Calculated properties

TiO2 (No. 181) (biaxial ε∥ = -3%, (0001) plane) was studied in PBEsol, where its (0001) out-of-plane strain equals 3.869 %.
Within PBE+D3(BJ), epsilon-InSe (P-6m2) (+3% biaxial strain in the (0001) plane) is found to have a (0001) out-of-plane strain of -2.557 %.
Hf2Ti2AlN3 (No. 194) (biaxial ε∥ = -1%, (0001) plane) was studied in r2SCAN, where its (0001) out-of-plane strain equals 0.675 %.
Within rev-vdW-DF2, FeCl2 (R-3m) (-0.75% biaxial strain in the (0001) plane) is found to have a (0001) out-of-plane strain of 0.489 %.
Within PBEsol, α-GeTe (No. 160) (biaxial ε∥ = -0.8%, (0001) plane) is found to have a (0001) out-of-plane strain of 0.737 %.
B5P3As2 (No. 160) (biaxial ε∥ = +3%, (0001) plane) was studied in r2SCAN, where its (0001) out-of-plane strain equals -0.527 %.
quartz-type GaPO4 (biaxial ε∥ = -1.2%, (0001) plane) was studied in PBE, where its (0001) out-of-plane strain equals 0.604 %.
GaGe2SbTe5 (No. 156) (biaxial ε∥ = +1.5%, (0001) plane) was studied in rVV10, where its (0001) out-of-plane strain equals -1.719 %.
Within PBE+D3(BJ), 1T-SnSe2 (biaxial ε∥ = +1.2%, (0001) plane) is found to have a (0001) out-of-plane strain of -1.448 %.
Within PBEsol, Ge2Si (P3m1) (+3% biaxial strain in the (0001) plane) is found to have a (0001) out-of-plane strain of -1.212 %.
TiCoGe (P-62m) (+1.5% biaxial strain in the (0001) plane) was studied in PBE, where its (0001) out-of-plane strain equals -1.817 %.
SnSi7C8 (No. 160) (biaxial ε∥ = +3%, (0001) plane) was studied in PBE, where its (0001) out-of-plane strain equals -0.615 %.
Within PBE, Ba2LaIrO6 (R-3) (-2.4% biaxial strain in the (0001) plane) is found to have a (0001) out-of-plane strain of 3.969 %.
Within PBE+D3(BJ), Mo2Se3Te (No. 156) (biaxial ε∥ = +1.2%, (0001) plane) is found to have a (0001) out-of-plane strain of -0.498 %.
CdGe2SiTe5 (No. 156) (biaxial ε∥ = -2.4%, (0001) plane) was studied in rev-vdW-DF2, where its (0001) out-of-plane strain equals 4.167 %.
Within r2SCAN+D3(BJ), GeSnS3Se (No. 156) (biaxial ε∥ = -1.5%, (0001) plane) is found to have a (0001) out-of-plane strain of 1.106 %.
Within PBE, MgZn3O4 (P3m1) (+3% biaxial strain in the (0001) plane) is found to have a (0001) out-of-plane strain of -3.155 %.
Within PBE+D3(BJ), Mo4Se5Te3 (No. 156) (biaxial ε∥ = +2.4%, (0001) plane) is found to have a (0001) out-of-plane strain of -1.005 %.
Li2TaNbS6 (No. 146) (biaxial ε∥ = -2%, (0001) plane) was studied in PBE, where its (0001) out-of-plane strain equals 1.496 %.
SnPtS3Se (P3m1) (+1.6% biaxial strain in the (0001) plane) was studied in PBE+D3(BJ), where its (0001) out-of-plane strain equals -1.740 %.
Within PBEsol, In5Sb4Bi (R3m) (+1.6% biaxial strain in the (0001) plane) is found to have a (0001) out-of-plane strain of -1.008 %.
Within PBE, CuCrAsI (No. 160) (biaxial ε∥ = +1%, (0001) plane) is found to have a (0001) out-of-plane strain of -1.082 %.
Cd2SeTe (No. 156) (biaxial ε∥ = +2.25%, (0001) plane) was studied in PBE, where its (0001) out-of-plane strain equals -1.701 %.
Within PBE+D3(BJ), VSnSe4 (No. 164) (biaxial ε∥ = +1.5%, (0001) plane) is found to have a (0001) out-of-plane strain of -1.605 %.
Within r2SCAN, CdZnSSe (No. 156) (biaxial ε∥ = -0.75%, (0001) plane) is found to have a (0001) out-of-plane strain of 0.535 %.
Ga2TeSe (P3m1) (+2.4% biaxial strain in the (0001) plane) was studied in PBE+D3(BJ), where its (0001) out-of-plane strain equals -1.711 %.
Within PBE, CdMn3Se4 (P3m1) (+2.4% biaxial strain in the (0001) plane) is found to have a (0001) out-of-plane strain of -2.520 %.
GeBiGaTe4 (No. 160) (biaxial ε∥ = -1%, (0001) plane) was studied in rev-vdW-DF2, where its (0001) out-of-plane strain equals 1.185 %.
Within PBE, CuFeSe2 (No. 156) (biaxial ε∥ = +0.75%, (0001) plane) is found to have a (0001) out-of-plane strain of -0.585 %.
MgZn5O6 (No. 146) (biaxial ε∥ = +1%, (0001) plane) was studied in PBE, where its (0001) out-of-plane strain equals -0.968 %.
Within PBEsol, CuAlAsCl (R3m) (+2.4% biaxial strain in the (0001) plane) is found to have a (0001) out-of-plane strain of -1.499 %.
Within PBE, RuIrSi4 (R-3m) (+0.5% biaxial strain in the (0001) plane) is found to have a (0001) out-of-plane strain of -0.792 %.